Calculations on Co(CO)3 + N2O → CoO(CO)3 + N2 (O transfer, gas phase) with ωB97X-D3(BJ) yield a Hirshfeld charge on the Co in the first reactant of 0.06 e, a N-O distance (reacting bond in the second reactant) of 1.18 Å, a N-O Mayer bond order (reacting bond in the second reactant) of 1.74 and a Hirshfeld charge on the N at the reaction site in the second reactant of 0.22 e.
Calculations on the gas-phase oxidative addition of Si2H6 to Co(CO)2(NO) to form Co(SiH3)2(CO)2(NO) with ωB97X-D3(BJ) (remark: spin-contaminated) yield a Hirshfeld charge on the Co in the first reactant of 0.10 e.
Calculations on the gas-phase oxidative addition CoCp(CO) + CH3OH → CoH(CH3O)Cp(CO) with ωB97X-D3(BJ) yield a Hirshfeld charge on the Co in the first reactant of 0.15 e, a O-H distance (reacting bond in the second reactant) of 0.96 Å, a O-H Mayer bond order (reacting bond in the second reactant) of 0.98 and a Hirshfeld charge on the O in the second reactant of -0.26 e.
With ωB97X-D3(BJ), we obtain for the gas-phase reaction CoCp(CO) + SiH3NHSiH3 → CoH(N(SiH3)2)Cp(CO) (second reactant: a molecular model of an imide bridge; surface modeled: silicon nitride) a Hirshfeld charge on the Co in the first reactant of 0.15 e, a H-N distance (reacting bond in the second reactant) of 1.01 Å and a H-N Mayer bond order (reacting bond in the second reactant) of 0.91.
Calculations on the gas-phase reaction CoCp(CO) + B(OH)(OSiH3)2 → CoH(OB(OSiH3)2)Cp(CO) (second reactant: a molecular model of boron's hydroxyl; surface modeled: silica) with ωB97X-D3(BJ) yield a Hirshfeld charge on the Co in the first reactant of 0.15 e, a H-O distance (reacting bond in the second reactant) of 0.96 Å and a H-O Mayer bond order (reacting bond in the second reactant) of 0.91.
With ωB97X-D3(BJ), we obtain for the gas-phase oxidative addition of SiH4 to Co(CH2CHCH2)(CO)2 to form CoH(CH2CHCH2)(SiH3)(CO)2 a Hirshfeld charge on the Co in the first reactant of -0.01 e, a Si-H distance (reacting bond in the second reactant) of 1.48 Å, a Si-H Mayer bond order (reacting bond in the second reactant) of 0.96 and a Hirshfeld charge on the Si in the second reactant of 0.29 e.
With ωB97X-D3(BJ), we obtain for the gas-phase reaction CoCp(CO) + C6H5OH → CoH(OC6H5)Cp(CO) (second reactant: a molecular model of a phenolic hydroxyl; surface modeled: an oxidised carbon mask, or a resist) a Hirshfeld charge on the Co in the first reactant of 0.15 e, a H-O distance (reacting bond in the second reactant) of 0.96 Å and a H-O Mayer bond order (reacting bond in the second reactant) of 0.96.
With ωB97X-D3(BJ), we obtain for the gas-phase oxidative addition CoCp(CO) + N2H4 → Co(NH2)2Cp(CO) a Hirshfeld charge on the Co in the first reactant of 0.15 e, a N-N distance (reacting bond in the second reactant) of 1.42 Å, a N-N Mayer bond order (reacting bond in the second reactant) of 1.08 and a Hirshfeld charge on the N at the reaction site in the second reactant of -0.23 e.
With ωB97X-D3(BJ), we obtain for the gas-phase oxidative addition of NH3 to CoCl2 to form CoH(NH2)Cl2 a Hirshfeld charge on the Co in the first reactant of 0.44 e, a N-H distance (reacting bond in the second reactant) of 1.01 Å, a N-H Mayer bond order (reacting bond in the second reactant) of 1.00 and a Hirshfeld charge on the N in the second reactant of -0.33 e.